Computed values

- CuMn(CO3)2 in C2/m: spin-polarised G0W0 from HSE06 onset of empty d states above E_C in HSE06-based G0W0 0.00 eV